DFT results

[DFT-PBEsol] Ni, substitutional Sn dopant, 1/27 substitution (remark: doubtful): total spin magnetic moment of the cell = 14.09 μ_B
[DFT-PBEsol] Ca4Al5NiO13 in P1, close pair: total spin magnetic moment of the cell = 6 μ_B, largest on-site spin moment = 1.823 μ_B, pair interaction energy E_int (negative values indicate attraction) = -0.182 eV
[DFT-PBEsol] CrPt5 in Amm2, Ni substituting for Cr, 1 in 6 (remark: doubtful): total spin magnetic moment of the cell = 0.851 μ_B
[vdW-DF-C09] AgRbO2 in Cmcm, substitutional N impurity at the O site, 1/16 substitution: total spin magnetic moment of the cell = 1 μ_B, largest on-site spin moment = 0.771 μ_B
[DFT-PBEsol] HfCr2CaO6 in R3, neutral missing Ca atom, 40-site supercell (remark: doubtful: the moment doesn't fit the electron count, so bands are partly filled on this k-mesh): total spin magnetic moment of the cell = 0.910 μ_B, largest on-site spin moment = 2.340 μ_B
[DFT (LDA)] UPd2S4 in C2/c, Se substituting for S, 1 in 16 (remark: doubtful: the moment doesn't fit the electron count, so bands are partly filled on this k-mesh): total spin magnetic moment of the cell = 7.689 μ_B, largest on-site spin moment = 1.604 μ_B
[HISS] Bi2La7SbN2 in I4/mmm, substitutional Fe impurity at the Bi site, 1/4 substitution: total spin magnetic moment of the cell = 2.941 μ_B, largest on-site spin moment = 3.228 μ_B
[optB88-vdW] TiNaCsO3 in Cmcm, substitutional vanadium impurity at the Ti site, 1/8 substitution: total spin magnetic moment of the cell = 1 μ_B, largest on-site spin moment = 0.918 μ_B
[r²SCANh] LuRa2SbO6 in Fm-3m, neutral Lu self-interstitial, 30-site supercell (remark: doubtful): total spin magnetic moment of the cell = 1 μ_B
[DFT (LDA)] monoclinic Ag2CO3, substitutional Ir impurity at the Ag site, 12.5% Ir doping (remark: doubtful: the moment doesn't fit the electron count, so bands are partly filled on this k-mesh): total spin magnetic moment of the cell = 1.499 μ_B, largest on-site spin moment = 0.992 μ_B
[DFT-r2SCAN] VOF in P4_12_12, neutral missing vanadium atom, 24-site supercell: total spin magnetic moment of the cell = 11 μ_B, largest on-site spin moment = 1.589 μ_B
[DFT-r2SCAN] Mo2CoNi in I4/mmm, neutral Mo-on-Co antisite, 32-atom cell (remark: doubtful): total spin magnetic moment of the cell = 7.355 μ_B
[DFT-HSE06] B1 PbTe, substitutional Ta impurity at the Pb site, 1/16 substitution: total spin magnetic moment of the cell = 3 μ_B, largest on-site spin moment = 1.739 μ_B
[DFT (LDA)] Sr3CaS4 in Cmmm, N substituting for S (next to 1 Ca and 5 Sr), 1 in 16: total spin magnetic moment of the cell = 1 μ_B, largest on-site spin moment = 0.854 μ_B
[DFT-r2SCAN] CrKS2O8 in P-3, substitutional N impurity at the O site (4-fold site), 1/24 substitution (remark: doubtful): total spin magnetic moment of the cell = 8 μ_B
[DFT (LDA)] ordered MoSe1.5Te0.5 in P-6m2, substitutional Cl impurity at the Te site, 1/6 substitution (remark: doubtful): total spin magnetic moment of the cell = 0.004 μ_B, largest on-site spin moment = 0.001 μ_B